{"compound": "calcium vanadium oxide (Ca3VO4)", "space_group": "P2/c", "method": "HSE06", "calculated band gap [eV]": 3.3}
{"compound": "Na2TlInF6", "space_group": "R3", "system": "+3% shear strain between [0001] and [11-20]", "method": "HSE06", "calculated band gap [eV]": 5.2}
{"compound": "Sr2H4SeS3", "space_group": "Cm", "system": "-2% uniaxial strain along [001]", "method": "evGW0@PBEsol", "calculated band gap [eV]": 5.4}
{"compound": "gadolinium disilicate", "space_group": "C2/m", "system": "at 20 GPa", "method": "DD-r2SCANH", "calculated band gap [eV]": 7.0}